Simulation summary

clean Si(001)-(2×1) with rebonded SB steps, reaction SiH3CH3(g) → SiH2CH3* + H* (dissociative adsorption) at two neighbouring rebonded atoms at a step's foot (bare Si and bare Si), 4.73 nm² slab cell by HSE06-D3(BJ)//r2SCAN+rVV10 (remark: r2SCAN+rVV10 missed its lab check on barriers; other bonds change too; the steps were kept buckled, though a level form with spins is lower in some methods) → Ea (relative to the adsorbed state) 0.36 eV
α-cristobalite SiO2(101) with 4.9 single silanols per nm², reaction O-Ru(EtCp)* + H2 → O-RuH* + EtCpH (co-reactant's ligand exchange; following O-H* + Ru(EtCp)(dmpd) → O-Ru(EtCp)* + Hdmpd; the grafted Ru is bonded to one O and one OH of the surface; dmpd = 2,4-dimethylpentadienyl), 1.63 nm² cell by r2SCAN+rVV10 (remark: this method missed its lab check on barriers; a higher saddle may lie on the way; a lower path may exist; a spin crossing wasn't calculated; the products lie above the transition state; the reference surface relaxed to a lower form; the saddle covers only part of the step) → Ea (relative to the adsorbed state) 0.31 eV, relative energy of the transition state (zero = separated reactants) -0.14 eV, overall activation energy, largest rise from any state to a later one, with desorption included 3.53 eV